* Sr8N4F3 (C2/m): DFT-r2SCAN volume per atom 20.4 Å3/atom
* La6BiAs4 (Cmcm): r2SCAN+rVV10 volume per atom 31.7 Å3/atom